EAM (force field) gives Co2FeAl (Fm-3m) (-3.6% uniaxial strain along [001], other dimensions held) a strain energy per atom of 11.59 meV atom⁻¹ and an axial stress under uniaxial loading (tensile positive) of -8.651 GPa.

DFT-r2SCAN gives FH₂MgRb (P4/mmm, tetragonal) (+2.25% uniaxial strain parallel to [110]) a strain energy per atom of 1.765 meV atom⁻¹ and an axial stress under uniaxial loading (tensile positive) of 1.803 GPa.

PET-OMAD-S (machine-learned potential) gives C₃Ge₂Si₅ (I-4m2, tetragonal) (+1.6% biaxial strain in (001), no Poisson relaxation) a strain energy per atom of 5.916 meV atom⁻¹ and an average in-plane stress (σ_xx + σ_yy)/2 (tensile > 0) of 4.165 GPa.

DFT-PBEsol gives Pb₃S₅SeSn₃ (Cm, monoclinic) (under biaxial strain of +1.5% in the (100) plane) a strain energy per atom of 2.525 meV atom⁻¹ and an average in-plane stress (σ_xx + σ_yy)/2 (tensile > 0) of 1.007 GPa.

r2SCAN+rVV10 gives Mo₂Se₂Te₄W (P3m1, trigonal) (under biaxial strain of +2% in the (0001) plane) a strain energy per atom of 10.37 meV atom⁻¹ and an average in-plane stress (σ_xx + σ_yy)/2 (tensile > 0) of 3.274 GPa.

SevenNet-0 (machine-learned potential) predicts that beryllium oxide (BeO) (F-43m, cubic) (+2% biaxial strain in (110), no Poisson relaxation) has a strain energy per atom of 8.869 meV atom⁻¹ and an average in-plane stress (σ_xx + σ_yy)/2 (tensile > 0) of 9.514 GPa.

DFT-PBEsol gives barium zinc oxide (BaZnO₂) (Cmcm, orthorhombic) (under biaxial strain of -1% in the (010) plane) a strain energy per atom of 1.665 meV atom⁻¹ and an average in-plane stress (σ_xx + σ_yy)/2 (tensile > 0) of -1.784 GPa.

DFT (LDA) predicts that MgSeTe₂Zn₂ (P3m1, trigonal) (+3.6% uniaxial strain parallel to [0001]) has a strain energy per atom of 8.278 meV atom⁻¹ and an axial stress under uniaxial loading (tensile positive) of 2.886 GPa.

DFT-r2SCAN predicts that CaZr2TeO8 (Cmmm) (+1.5% biaxial strain in the (001) plane) has a strain energy per atom of 5.657 meV atom⁻¹ and an average in-plane stress (σ_xx + σ_yy)/2 (tensile > 0) of 4.631 GPa.

PET-OMat-S (machine-learned potential) predicts that ordered In₀.₂₅Al₀.₇₅Sb (P3m1, trigonal) (under biaxial strain of +2% in the (11-20) plane) has a strain energy per atom of 6.982 meV atom⁻¹ and an average in-plane stress (σ_xx + σ_yy)/2 (tensile > 0) of 1.741 GPa.

DFT-PBEsol gives ordered Mg₀.₇₅Zn₀.₂₅O (P3m1, trigonal) (-1% uniaxial strain parallel to [0001]) a strain energy per atom of 0.667 meV atom⁻¹ and an axial stress under uniaxial loading (tensile positive) of -1.506 GPa.

r2SCAN+D3(BJ)-ATM gives Cu2InGaS4 (I-4) (+3.6% shear strain between [001] and [110]) a strain energy per atom of 3.612 meV atom⁻¹ and a τ_shear of 1.635 GPa.

PET-OMat-S (machine-learned potential) gives Ti₂Sn intermetallic (P6₃/mmc, hexagonal) (under biaxial strain of +3% in the (0001) plane) a strain energy per atom of 27.10 meV atom⁻¹ and an average in-plane stress (σ_xx + σ_yy)/2 (tensile > 0) of 7.314 GPa.

DFT-r2SCAN predicts that TiAg₃ intermetallic (P6₃/mmc, hexagonal) (under biaxial strain of +1% in the (0001) plane) (remark: doubtful) has a strain energy per atom of 2.220 meV atom⁻¹ and an average in-plane stress (σ_xx + σ_yy)/2 (tensile > 0) of 1.940 GPa.

r2SCAN+D3(BJ)+SOC predicts that CdSeTeZn (P3m1, trigonal) (under biaxial strain of -1.5% in the (0001) plane) has a strain energy per atom of 3.627 meV atom⁻¹ and an average in-plane stress (σ_xx + σ_yy)/2 (tensile > 0) of -1.403 GPa.

optB88-vdW predicts that platinum palladium selenide (PtPdSe₄) (P2₁/c, monoclinic) (under biaxial strain of +3% in the (001) plane) has a strain energy per atom of 11.37 meV atom⁻¹ and an average in-plane stress (σ_xx + σ_yy)/2 (tensile > 0) of 2.198 GPa.

DFT-r2SCAN predicts that NaHS (I4/m) (+2.4% biaxial strain in the (001) plane) has a strain energy per atom of 2.398 meV atom⁻¹ and an average in-plane stress (σ_xx + σ_yy)/2 (tensile > 0) of 0.838 GPa.

DFT-PBEsol gives GePt₃Si₂TiZr₂ (Imm2, orthorhombic) (applied [010]–[001] shear of +0.75%) a strain energy per atom of 0.259 meV atom⁻¹ and a τ_shear of 0.609 GPa.

SevenNet-l3i5 (machine-learned potential) predicts that SnSiGe2 (R3m) (+1.5% biaxial strain in the (0001) plane) has a strain energy per atom of 3.795 meV atom⁻¹ and an average in-plane stress (σ_xx + σ_yy)/2 (tensile > 0) of 1.570 GPa.

DFT (LDA) predicts that Ga₂In₂STe₃ (P3m1, trigonal) (under biaxial strain of +1.5% in the (0001) plane) has a strain energy per atom of 3.117 meV atom⁻¹ and an average in-plane stress (σ_xx + σ_yy)/2 (tensile > 0) of 1.094 GPa.

r2SCAN+SOC predicts that Al₃As₃InSb (P3m1, trigonal) (under biaxial strain of -3% in the (10-10) plane) has a strain energy per atom of 20.22 meV atom⁻¹ and an average in-plane stress (σ_xx + σ_yy)/2 (tensile > 0) of -4.289 GPa.

rigid-ion Morse (force field) gives rhombohedral BaTiO3 (R3m) (+3% biaxial strain in the (10-10) plane) (remark: doubtful) a strain energy per atom of 20.94 meV atom⁻¹ and an average in-plane stress (σ_xx + σ_yy)/2 (tensile > 0) of 8.333 GPa.

PET-OMat-S (machine-learned potential) gives GaInPSb (R3m, rhombohedral) (+2.4% uniaxial strain parallel to [0001]) a strain energy per atom of 4.152 meV atom⁻¹ and an axial stress under uniaxial loading (tensile positive) of 1.952 GPa.

EAM (force field) predicts that L12 TiAl3 (Pm-3m) (+1% biaxial strain in the (001) plane) has a strain energy per atom of 1.697 meV atom⁻¹ and an average in-plane stress (σ_xx + σ_yy)/2 (tensile > 0) of 1.591 GPa.

DFT-r2SCAN predicts that CsKNa2Te2 (P4mm) (+1.2% biaxial strain in the (110) plane) has a strain energy per atom of 1.087 meV atom⁻¹ and an average in-plane stress (σ_xx + σ_yy)/2 (tensile > 0) of 0.370 GPa.

BEEF-vdW gives CMgN₂ (R-3m, rhombohedral) (applied [11-20]–[1-100] shear of +0.75%) a strain energy per atom of 0.114 meV atom⁻¹ and a τ_shear of 0.387 GPa.

DFT-PBEsol predicts that AgSSeY (P3m1, trigonal) (under biaxial strain of +1% in the (0001) plane) has a strain energy per atom of 1.549 meV atom⁻¹ and an average in-plane stress (σ_xx + σ_yy)/2 (tensile > 0) of 1.044 GPa.

DFT-r2SCAN predicts that F₂KMg₂NaO₁₀Si₄ (C2/m, monoclinic) (-4.5% uniaxial strain parallel to [100]) has a strain energy per atom of 16.70 meV atom⁻¹ and an axial stress under uniaxial loading (tensile positive) of -9.569 GPa.

rVV10 gives Sn4TiS4Se6 (P3m1) (+2.25% biaxial strain in the (0001) plane) a strain energy per atom of 8.577 meV atom⁻¹ and an average in-plane stress (σ_xx + σ_yy)/2 (tensile > 0) of 2.362 GPa.

DFT-r2SCAN gives CuInSSe (I2₁2₁2₁, orthorhombic) (-1.5% uniaxial strain parallel to [001]) a strain energy per atom of 0.674 meV atom⁻¹ and an axial stress under uniaxial loading (tensile positive) of -0.624 GPa.

DFT-PBEsol gives As₄Ga₂In₅Sb₃ (R3m, rhombohedral) (uniaxially strained by -3.6% along [0001], zero transverse strain) a strain energy per atom of 12.06 meV atom⁻¹ and an axial stress under uniaxial loading (tensile positive) of -3.738 GPa.

DFT-PBEsol gives strontium aluminum niobium oxide (Sr₂AlNbO₆) (I4/m, tetragonal) (+1.2% uniaxial strain parallel to [110]) a strain energy per atom of 1.244 meV atom⁻¹ and an axial stress under uniaxial loading (tensile positive) of 2.804 GPa.